Calculated properties

WCo intermetallic (Pm-3m) by SevenNet-0 (machine-learned potential) (remark: not the ground state) -> elastic constant C11 126.2 GPa, elastic constant C12 252.0 GPa, elastic constant C44 16.49 GPa
CaMn2O8 (calcium manganese oxide) (P-3m1) by PET-OMat-S+D3(BJ) (machine-learned potential) -> elastic constant C11 68.57 GPa, elastic constant C12 24.67 GPa, elastic constant C13 19.47 GPa, elastic constant C33 20.80 GPa, elastic constant C44 13.42 GPa
GaAsO3 (R3m) by r²SCAN (remark: doubtful: the cell is unstable against strain in DFT) -> elastic constant C11 235.5 GPa, elastic constant C12 133.8 GPa, elastic constant C13 35.22 GPa, elastic constant C33 134.2 GPa, elastic constant C44 8.39 GPa
HfTiNbGa (P4mm) by PET-MAD-S 1.6 (machine-learned potential) -> elastic constant C11 117.6 GPa, elastic constant C12 123.0 GPa, elastic constant C13 96.92 GPa, elastic constant C33 155.9 GPa, elastic constant C44 56.34 GPa
LiScO2 (lithium scandate) (R-3m) by PBEsol+U (remark: doubtful: the cell is unstable against strain in DFT) -> elastic constant C11 227.7 GPa, elastic constant C12 63.43 GPa, elastic constant C13 47.28 GPa, elastic constant C33 294.2 GPa, elastic constant C44 -14.09 GPa
Cs2O (cesium oxide) (R-3m) by SevenNet-0 (machine-learned potential) -> elastic constant C11 21.34 GPa, elastic constant C12 8.22 GPa, elastic constant C13 0.00 GPa, elastic constant C33 0.00 GPa, elastic constant C44 0.00 GPa
Li2MgBeN2 (lithium magnesium beryllium nitride) (R3m) by GGA-PBEsol (remark: doubtful: the cell is unstable against strain in DFT) -> elastic constant C11 138.3 GPa, elastic constant C12 143.8 GPa, elastic constant C13 58.99 GPa, elastic constant C33 234.5 GPa, elastic constant C44 90.51 GPa
LaLuGeN2O2 (P3m1) by r²SCAN (remark: doubtful: the cell is unstable against strain in DFT) -> elastic constant C11 146.3 GPa, elastic constant C12 77.99 GPa, elastic constant C13 76.62 GPa, elastic constant C33 233.1 GPa, elastic constant C44 -15.88 GPa
Hg7Cu intermetallic (I4/mmm) by GGA-PBEsol (remark: doubtful: the cell is unstable against strain in DFT) -> elastic constant C11 59.16 GPa, elastic constant C12 62.85 GPa, elastic constant C13 48.05 GPa, elastic constant C33 47.06 GPa, elastic constant C44 -15.38 GPa
TiCo2Al (P4/mmm) by HSE06 (remark: doubtful: differences from other cells or methods may come from unequal k-meshes, smearings or other settings) -> elastic constant C11 187.1 GPa, elastic constant C12 309.4 GPa, elastic constant C13 105.7 GPa, elastic constant C33 399.3 GPa, elastic constant C44 116.0 GPa
Na4ZnBi2 intermetallic (R-3m) by PET-MAD-S 1.6+D3(BJ) (machine-learned potential) -> elastic constant C11 33.93 GPa, elastic constant C12 8.11 GPa, elastic constant C13 5.40 GPa, elastic constant C33 45.93 GPa, elastic constant C44 -2.09 GPa
Ni2Pd2SbAs (P4mm) by SevenNet-l3i5 (machine-learned potential) -> elastic constant C11 176.4 GPa, elastic constant C12 133.4 GPa, elastic constant C13 143.9 GPa, elastic constant C33 235.2 GPa, elastic constant C44 -76.21 GPa
MgGeN2 (magnesium germanium nitride) (R-3m) by PET-OMat-S (machine-learned potential) -> elastic constant C11 85.38 GPa, elastic constant C12 75.37 GPa, elastic constant C13 52.42 GPa, elastic constant C33 297.1 GPa, elastic constant C44 -231.1 GPa, highest zone-centre vibration of the computed cell 990.2 cm⁻¹
MoCo intermetallic (Pm-3m) by SevenNet-0 (machine-learned potential) (remark: not the ground state) -> elastic constant C11 61.73 GPa, elastic constant C12 241.1 GPa, elastic constant C44 -35.91 GPa
Os6BSi2 (P-62m) by PET-OMat-S (machine-learned potential) (remark: doubtful: the cell is unstable against strain in DFT) -> elastic constant C11 266.0 GPa, elastic constant C12 467.1 GPa, elastic constant C13 198.4 GPa, elastic constant C33 568.7 GPa, elastic constant C44 120.9 GPa
Au4Ga intermetallic (I-42m) by PET-OMat-S (machine-learned potential) -> elastic constant C11 90.90 GPa, elastic constant C12 93.48 GPa, elastic constant C13 100.2 GPa, elastic constant C33 172.3 GPa, elastic constant C44 19.79 GPa